First-principles data

* KCdZn2B2O6F (space group P-31c): HSE calculated band gap 4.6 eV
* potassium cobalt oxide (KCoO2) (space group P4/nmm): GW (G0W0@r2SCAN) calculated band gap 2.8 eV
* C8HKN4O2 (space group P21/c): HSE calculated band gap 2.2 eV
* Pr2NiO4 (space group P42/ncm): HSE (remark: 4f levels left out) calculated band gap 3.3 eV
* intermetallic Ni3Zn4 (space group R-3m): r²SCAN calculated band gap 0.0 eV
* copper gold fluoride (CuAu2F6) (space group C2/c): HSE calculated band gap 2.4 eV
* barium silver sulfide (BaAg2S2) (space group I4/mmm): r²SCAN calculated band gap 1.4 eV
* lithium thallium chromium fluoride (LiTl2CrF6) (space group Fm-3m): r2SCAN+U calculated band gap 3.4 eV
* cesium manganese selenide (Cs2Mn3Se4) (space group Ibam): HSE calculated band gap 3.3 eV
* (NH4)2V3O8 (space group P4bm): HSE calculated band gap 2.9 eV
* CoPt(NH3)4(C2O4)2·4H2O (space group I222): HSE calculated band gap 4.5 eV
* FrNH2 (space group P21/m): HSE calculated band gap 2.7 eV